With SevenNet-l3i5+D3(BJ) (machine-learned potential), we obtain for trigonal ordered Ga₀.₆₂₅Al₀.₃₇₅Se₀.₆₂₅S₀.₃₇₅ (P3m1) (+1.5% [1-100] uniaxial strain, lateral dimensions fixed) a strain energy per atom of 1.443 meV per atom and a stress along the uniaxial loading direction (positive for tension) of 1.296 GPa. Calculations on rhombohedral Cd₂PCl (R3m) with TPSS (remark: doubtful: it includes the strain energy of another functional's geometry) yield an enthalpy of formation of -0.32 eV atom⁻¹. With LAK, we obtain for K2BaMnV2O8 (P-3m1) (remark: doubtful: it includes the strain energy of another functional's geometry) an enthalpy of formation of -2.75 eV atom⁻¹. With SevenNet-l3i5 (machine-learned potential), we obtain for rhombohedral Cr₂Se₃ (-1% equibiaxial strain in (0001)) a strain energy per atom of 1.332 meV per atom and a mean in-plane stress (negative in compression) of -1.044 GPa. Calculations on monoclinic WTiSn₂Se₈ (C2/m) (under biaxial strain of +1% in the (001) plane, other dimensions fixed) with DFT (PBEsol) (remark: doubtful: the average over energy may be far from the value at the Fermi level itself, and can even change the other way) yield a density of states within about 0.4 eV of the Fermi energy of 0.474 states/eV per atom. With r2SCAN+SOC, we obtain for monoclinic Pt₃Si a density of states within about 0.2 eV of the Fermi energy of 0.179 states/eV per atom. Calculations on tetragonal Hf₅S₄ (I4/m) with PET-OMat-S (machine-learned potential) yield a lowest ω_opt(Γ) (< 0 if imaginary) of 90.19 cm-1. With r2SCAN+rVV10, we obtain for monoclinic NbPt₂Se₄Te₂ (Cm) (uniaxial [010] strain of +0.5%) an atomic volume of 23.8 A^3/atom.